Cr3Se4 (P-1), vanadium atom occupying a Cr lattice site (site 1 of 2), sublattice concentration 1/12 | DFT (r2SCAN) | length of lattice vector a 3.641 angstrom | lattice parameter b 6.361 angstrom | unit cell dimension c 6.930 angstrom | average distance from the dopant site to its 6 nearest neighbors 2.625 angstrom | relative change in mean atomic volume -0.548 %
InGaSSe (P3m1), nanosheet, thickness 1 layer | r2SCAN+D3(BJ) (remark: doubtful) | CBM depth below vacuum 4.3 eV
In6GaAlN8 (Pm), neutral missing N atom (v_N) (site 6 of 8), 32-atom simulation cell, with respect to the elemental phases | hybrid DFT (HSE06) (remark: doubtful: it includes the strain energy of another functional's geometry) | formation energy 1.7 eV
Ba2CuGe3 (Fmmm), neutral Ge vacancy (site 1 of 2), 24-atom cell | DFT (r2SCAN) | N(E) within ~0.4 eV of E_F 0.368 states/eV per atom
BaAuAl2Ge (I4mm), (100) surface, 8.9 Å thick film | hybrid DFT (HSE06) | computed electronic band gap 0.0 eV
Sr5Ga5Bi (P-6m2) | DFT (r2SCAN) | N(E) within ~0.4 eV of E_F 0.256 states/eV per atom
lead selenide (P6_3/mmc), (10-10) surface, 14.6 Å thick film | HSE12+SOC (remark: doubtful: it includes the strain energy of another functional's geometry) | surface formation energy 0.2 J m-2
CaPt3P (I4mm), (100) surface, 6.0 Å thick film | hybrid DFT (HSE06) (remark: doubtful) | N(E) within ~0.2 eV of E_F 0.327 states/eV per atom
CoNiCu3 (Cm) | N12 | N(E) within ~0.4 eV of E_F 0.828 states/eV per atom | spin polarization around the Fermi energy -34.56 % | maximum local spin moment 1.429 μ_B
AgGaAl5 (P4/mmm), Cd atom occupying a Ga lattice site (Cd_Ga), sublattice concentration 1/4 | SCAN | N(E) within ~0.4 eV of E_F 0.382 states/eV per atom
ScPdCuSn (F-43m), (110) surface, 4.5 Å film | DFT (r2SCAN) | surface formation energy 1.2 J m-2
SrI4 (P-1), neutral I interstitial, 30-atom cell, I-rich | DFT (r2SCAN) | formation energy 0.8 eV